| crystal | symmetry | system | functional | Voronoi spin population of the atom [electrons] |
|---|---|---|---|---|
| diamond cubic Si | Fd-3m | Al on Si's site next to interstitial Co, charge 0, spin 1, about C3v symmetry, nucleus: Co with 1 Al at 2.42 Å and 9 Si at 2.47 to 2.77 Å, part of the defect and with the most spin | PBEsol on HSE06 geometries | 1.288 |